Calculated properties

r2SCAN+U gives the (11-23) surface of NdFe3(BO3)4 (R32) (ending in O over half a plane of O, Nd, half a plane of B, half a plane of O, O, BO, half a plane of Fe and O and, on the other side, ending in 2 O over B, half a plane of Fe, O, half a plane of O, Fe, half a plane of B, O, half a plane of O and O) a mean surface energy of 1.02 J/m², a filled surface states above valence top of 0.62 eV, an empty surface states below conduction bottom of 0.57 eV and a mean tensile surface stress averaged over directions of 1.0 N/m.